RhMg2Sb (F-43m, No. 216) by r2SCAN+rVV10 => mass density 6.41 g/cm3, decomposition energy (negative if stable) 277 meV atom⁻¹, E_coh 3.34 eV/atom, density of states at the Fermi energy 0.20 per eV per atom
MoTaHfBiS6 (P6_3/m, No. 176) by GGA-PBEsol => mass density 7.03 g/cm3, decomposition energy (negative if stable) 70 meV atom⁻¹
PdMg5Ca (Cmcm, No. 63) by r²SCAN => mass density 2.80 g/cm3, decomposition energy (negative if stable) 18 meV atom⁻¹, E_coh 2.38 eV/atom, density of states at the Fermi energy 0.40 per eV per atom
Sc3O4 (P2/c, No. 13) by r²SCAN => mass density 3.88 g/cm3, E_coh 6.88 eV/atom, density of states at the Fermi energy 0.318 per eV per atom
Ba2TiNbO6 (Fm-3m) by r2SCAN+rVV10 => mass density 6.45 g/cm3, decomposition energy (negative if stable) -3 meV atom⁻¹, E_coh 6.68 eV/atom, density of states at the Fermi energy 0.23 per eV per atom
Sn3CuNi2Zr3 (P3m1, No. 156) by r²SCAN => mass density 7.74 g/cm3, decomposition energy (negative if stable) 26 meV atom⁻¹, E_coh 5.07 eV/atom, density of states at the Fermi energy 0.32 per eV per atom
BiIn (I4_1md, No. 109) by r²SCAN => mass density 8.63 g/cm3, decomposition energy (negative if stable) 191 meV atom⁻¹, E_coh 2.24 eV/atom, density of states at the Fermi energy 0.47 per eV per atom
Al5O3(PO4)3 (C2) by r²SCAN => mass density 2.64 g/cm3, decomposition energy (negative if stable) 52 meV atom⁻¹, E_coh 5.98 eV/atom
AlRh4Mg3 (Im-3m, No. 229) by r²SCAN => mass density 7.46 g/cm3, decomposition energy (negative if stable) 6 meV atom⁻¹, E_coh 4.49 eV/atom, density of states at the Fermi energy 0.37 per eV per atom
ZnO (P6_3mc, No. 186) by r²SCAN => mass density 5.73 g/cm3, decomposition energy (negative if stable) -966 meV atom⁻¹, E_coh 3.79 eV/atom [measured: ZnO (wurtzite, P63mc): cohesive energy 3.76 eV per atom; ZnO (zincite, P63mc): density 5.67 g/cm³]
Nd2WO6 (C2/c) by r2SCAN+U => mass density 7.49 g/cm3, decomposition energy (negative if stable) -40 meV atom⁻¹ [measured: density 7.55 g/cm³ (monoclinic, scheelite-related, single crystal, X-ray density, X-ray diffraction)]
Bi3Na (Pmmm, No. 47) by r²SCAN => mass density 8.49 g/cm3, decomposition energy (negative if stable) 55 meV atom⁻¹, E_coh 2.12 eV/atom, density of states at the Fermi energy 0.39 per eV per atom
SiHBr (P2_1/m, No. 11) by rev-vdW-DF2 => mass density 2.65 g/cm3, decomposition energy (negative if stable) 55 meV atom⁻¹
HfBaGeO5 (C2/c, No. 15) by r²SCAN => mass density 6.54 g/cm3, E_coh 6.29 eV/atom
WYB4 (P6/mmm, No. 191) by r²SCAN => mass density 8.72 g/cm3, decomposition energy (negative if stable) 156 meV atom⁻¹, E_coh 6.62 eV/atom, density of states at the Fermi energy 0.24 per eV per atom
BaNb3O6 (P6322) by r²SCAN => mass density 5.60 g/cm3, decomposition energy (negative if stable) 41 meV atom⁻¹, E_coh 6.68 eV/atom, density of states at the Fermi energy 0.27 per eV per atom
PtOsP4 (P2_1/c, No. 14) by r²SCAN => mass density 8.89 g/cm3, decomposition energy (negative if stable) 149 meV atom⁻¹, E_coh 5.11 eV/atom, density of states at the Fermi energy 0.28 per eV per atom
Ba3Zr2O7 (I4/mmm) by r²SCAN => mass density 6.08 g/cm3, decomposition energy (negative if stable) -1 meV atom⁻¹, E_coh 6.59 eV/atom
AlMg2AgS4 (I-42m, No. 121) by r²SCAN => mass density 2.96 g/cm3, decomposition energy (negative if stable) 7 meV atom⁻¹, E_coh 3.99 eV/atom
HfAs2S2 (R-3m, No. 166) by r2SCAN+rVV10 => mass density 5.38 g/cm3, decomposition energy (negative if stable) 12 meV atom⁻¹, E_coh 4.86 eV/atom
V2MgO4 (I4_1/a, No. 88) by r2SCAN+U => mass density 4.22 g/cm3, decomposition energy (negative if stable) -32 meV atom⁻¹ [measured: V2MgO4 (spinel, Fd-3m): density 4.246 g/cm³ (X-ray density)]
Nb4Zr4C3N5 (P4mm, No. 99) by r²SCAN => mass density 7.50 g/cm3, decomposition energy (negative if stable) 42 meV atom⁻¹, E_coh 7.29 eV/atom, density of states at the Fermi energy 0.35 per eV per atom
Ni4Co3Fe (Amm2, No. 38) by r²SCAN => mass density 9.04 g/cm3, decomposition energy (negative if stable) 14 meV atom⁻¹, E_coh 4.74 eV/atom, density of states at the Fermi energy 0.39 per eV per atom
BiY2Te2 (P4/nmm, No. 129) by r2SCAN+rVV10 => mass density 7.15 g/cm3, decomposition energy (negative if stable) 62 meV atom⁻¹, E_coh 4.62 eV/atom, density of states at the Fermi energy 0.30 per eV per atom
Nb5Ta2BaO9 (P4/mmm, No. 123) by GGA-PBEsol => mass density 8.57 g/cm3, decomposition energy (negative if stable) -11 meV atom⁻¹, density of states at the Fermi energy 0.27 per eV per atom
As2Se3 (P2_1, No. 4) by r2SCAN+rVV10 => mass density 4.72 g/cm3, decomposition energy (negative if stable) 12 meV atom⁻¹, E_coh 2.97 eV/atom [measured: As2Se3 (amorphous, glass): density 4.64 g/cm³; As2Se3 (phase not stated): cohesive energy 2.93 eV per atom (heats of formation)]
Zn5Ru (I4, No. 79) by r²SCAN => mass density 8.10 g/cm3, decomposition energy (negative if stable) 16 meV atom⁻¹, E_coh 2.41 eV/atom, density of states at the Fermi energy 0.43 per eV per atom
MgSe2O5 (Pbcn, No. 60) by r2SCAN+rVV10 => mass density 4.14 g/cm3, decomposition energy (negative if stable) -36 meV atom⁻¹, E_coh 4.15 eV/atom
TiSe2 (R-3m, No. 166) by r2SCAN+D4 => mass density 4.65 g/cm3, decomposition energy (negative if stable) 24 meV atom⁻¹, density of states at the Fermi energy 0.18 per eV per atom [measured: TiSe2 (hexagonal, P-3m1): density 5.26 g/cm³]
Nd14Bi6O15 (P-4m2) by r2SCAN+rVV10 => mass density 7.76 g/cm3, decomposition energy (negative if stable) 25 meV atom⁻¹, density of states at the Fermi energy 0.11 per eV per atom
GaPd5La2O2 (I4/mmm, No. 139) by r²SCAN => mass density 8.49 g/cm3, decomposition energy (negative if stable) 128 meV atom⁻¹, E_coh 5.21 eV/atom, density of states at the Fermi energy 0.64 per eV per atom
Ga2CaAs2 (R-3m, No. 166) by r2SCAN+rVV10 => mass density 4.83 g/cm3, decomposition energy (negative if stable) -22 meV atom⁻¹, E_coh 3.65 eV/atom [measured: Ga2CaAs2 (trigonal): density 4.793 g/cm³ (200 K, calculated from X-ray cell)]